Calculated properties

* gallium phosphide (GaP), slab model of the (110) surface, with a thickness of about 10 Å: PBE+D3(BJ) valence band maximum below the vacuum level 5.3 eV
* zinc-blende SiGe (F-43m): PET-MAD-S 1.6 (machine-learned potential) Γ-point frequency of the computational cell's topmost phonon branch 410.1 cm-1, alloy formation energy referenced to the Fd-3m phases of germanium and silicon 9.044 meV/atom
* In5PAs4 (R3m), (11-20) surface, 6.4 Å film: PBEsol surface energy per unit area 0.6 J m-2
* monoclinic TiZrN2Cl2 (P2/m), 2D sheet, layer number N = 1: r2SCAN computed electronic band gap 1.5 eV
* orthorhombic manganese iron cobalt phosphide (Mn2FeCo3P3) (Amm2): PBEsol net spin moment 0.9 μB per atom
* Mn2ZnAl (P4/mmm), (110) surface, 3.8 Å film: LDA vacuum work function 4.4 eV
* trigonal Se (P3121), neutral Cu_i, 27-site supercell, all Δμ = 0 relative to the elemental phases: SevenNet-l3i5+D3(BJ) (machine-learned potential) ΔEf 0.4 eV
* rhombohedral ordered PbSe0.5Te0.5 (R-3m): LDA volume per atom 30 Å³/atom